Computed values

formula & space group & theory & result \\
\hline
Ag1 Mg6 Sn1 & P-6m2 & DFT (r2SCAN) & mean atoms-in-molecules (AIM) charge on Mg 1.25 e; mean atoms-in-molecules (AIM) charge on Ag -3.90 e; mean atoms-in-molecules (AIM) charge on Sn -3.47 e \\
Cs2 F5 O1 Rb1 V1 & I4mm & r2SCAN+U & local magnetic moment on V 0.75 Bohr magnetons; local magnetic moment on O -0.11 Bohr magnetons \\
C$_{15}$H$_{16}$O$_2$S & P-1 & r2SCAN+rVV10 & shortest H–O distance 1.00 Å; shortest C–H distance 1.08 Å; shortest C–O distance 1.24 Å; first-neighbor distance r(C–C) 1.37 Å; shortest C–S distance 1.71 Å \\
Co3 Cu1 Ti4 & Pmmm & DFT (r2SCAN) & local magnetic moment on Cu -0.10 Bohr magnetons \\
Ge1 In1 Sr2 & P2$_1$/m & DFT (r2SCAN) & unscreened plasma energy of the conduction electrons 2.03 eV; minimum unscreened plasma energy over polarizations 1.11 eV; lowest volume plasmon energy E$_p$ 11.23 eV; solar absorptance of an opaque sample 57 %; luminous transmittance of a 10 nm thick film 28 %; hyperbolic spectral bandwidth Δ(ħω) 0.26 eV \\
Hg2 Na3 O6 Rh1 & C2/m & DFT (r2SCAN) & energy above the convex hull 59 meV/atom; cohesive energy 3.23 eV/atom; ρ$_{calc}$ 7.25 g/cc; formation energy with SOC -1.006 eV/atom \\
LiCo2O4 & P2/m & r2SCAN+U & K/μ 1.67; longitudinal speed of sound 6.25 km/s; shear-wave speed c$_s$ 3.61 km/s; average sound velocity 4.00 km/s; characteristic Debye temperature Θ 567 K; amorphous limit of the lattice thermal conductivity 1.7 W/m-K \\
Ni2Cu6Au & R-3m & DFT (r2SCAN) & E$_f$ 0.10 eV/atom \\
Br2 H6 N2 Pb1 & C2/m & r2SCAN+rVV10 & band gap pressure coefficient 91.7 meV/GPa; calculated derivative of the band gap with respect to ln V -0.81 eV; calculated rate of change of the minimum vertical gap with the natural logarithm of volume 0.79 eV; B 8.8 GPa \\
Mg3 N1 Sn1 & Pm-3m & DFT (r2SCAN) & E$_f$ -0.49 eV/atom \\
Cl4 F2 Os1 & P-1 & r2SCAN+rVV10 & magnetic moment 0.29 μB/atom \\
Ba2 Mn1 Sn1 Te5 & Cmc2$_1$ & r2SCAN+rVV10 & volume per atom 35.4 Å^3/atom \\
Ca1 Se5 Y4 & I4/m & DFT (r2SCAN) & spectral reflectance R(λ) at 450 nm 6 %; spectral reflectance R(λ) at 550 nm 41 %; spectral reflectance R(λ) at 633 nm 69 %; spectral reflectance R(λ) at 650 nm 72 % \\
Ag1 Bi2 Sr2 & C2/m & r2SCAN+rVV10 & DOS at the Fermi level (SOC included) 0.20 per eV per atom \\
C$_7$H$_4$OBr$_2$ & P2$_1$/m & r2SCAN+rVV10 & calculated minimum direct band gap 2.29 eV \\
Sc6Zn5 & Immm & DFT (r2SCAN) & Sc 3d contribution to N(E$_F$) in states per eV per Sc atom 1.26; Zn 3d contribution to N(E$_F$) in states per eV per Zn atom 0.023 \\